Computed values

H–Si(NH)–O–Si(O)–OH dimers at +2% strain by r2SCAN ΔSCF with a full core hole => nitrogen 1s binding-energy shift ΔE_B -1.50 eV, 2p core-level shift (CLS) of the right-hand silicon atom 2.24 eV
F–Si(NH)–O–Si–OCH3 dimers by VASP (PBE, initial state) => nitrogen 1s binding-energy shift ΔE_B -0.49 eV, 2p core-level shift (CLS) of the right-hand silicon atom 0.82 eV
H3C–Si(NH)–Si–H dimers at +1.5% strain by Quantum ESPRESSO (PBE, equivalent core) => nitrogen 1s binding-energy shift ΔE_B -1.17 eV, left-atom Si 2p BE shift 0.50 eV, 2p core-level shift (CLS) of the right-hand silicon atom 0.03 eV
H2N–Si–CH2–Si(O)(O)–H dimers at −1% strain by VASP (PBE, half hole) => nitrogen 1s binding-energy shift ΔE_B 0.00 eV, 2p core-level shift (CLS) of the right-hand silicon atom 3.00 eV
+0.5%-strained HS–Si(O)–O–Si(O)–CN dimer structure by VASP (PBE, half hole) => nitrogen 1s binding-energy shift ΔE_B -0.80 eV, 2p core-level shift (CLS) of the right-hand silicon atom 1.92 eV
H₂N–Si–Si–Cl dimer under +1.5% strain by VASP (PBE, initial state) => nitrogen 1s binding-energy shift ΔE_B -0.36 eV
F–Si–CH₂–Si(NH)(O)–H dimer structure at ε = +2% by VASP (PBE, half hole) => nitrogen 1s binding-energy shift ΔE_B -0.62 eV, 2p core-level shift (CLS) of the right-hand silicon atom 2.30 eV
H2N–Si–CH2–Si(NH)(O)–H dimers at −1% strain by VASP (PBE, half hole) => nitrogen 1s binding-energy shift ΔE_B 0.04 eV, 2p core-level shift (CLS) of the right-hand silicon atom 2.24 eV